First-principles data

crystal, space group, case, method, remark, surface energy [J/m2]
PmMg, Pm-3m, (310) surface, r2SCAN, -, 1.03
Cu3S4V (311), P-43m, -, r2SCAN, may be polar, 0.69
AgSe3Sn2 (103), Immm, -, r2SCAN+rVV10, -, 0.43
AlNbTi2 (001), Cmcm, -, r2SCAN, -, 2.23
Bi3AsTe6, R3m, (11-20) surface, r2SCAN+D4, -, 0.46
RuScZn2 (211), Fm-3m, -, r2SCAN, -, 1.19
CaSn(BO3)2, R-3, (10-17) surface, r2SCAN, -, 1.05
BiCaO5Ta (11-1), P2_1/c, -, r2SCAN, -, 0.81
AlI3Cl4, Pmn21, (110) surface, r2SCAN+rVV10, perhaps lowered by a distortion, 0.08
MnAl2Si, P63/mmc, (10-12) surface, r2SCAN, -, 1.50
Al2CNb3 (210), P4_132, -, r2SCAN, -, 2.58
AgCd, Pm-3m, (211) surface, r2SCAN, perhaps lowered by a distortion, 0.84
Cr3Mo (010), Cmcm, -, r2SCAN, -, 2.70
BPt3Zn (0001), R-3m, -, r2SCAN, -, 1.28
InAsO3, R3m, (11-23) surface, r2SCAN, may be polar, 0.80
Ag3Al (3-2-12), R3, -, r2SCAN, -, 1.17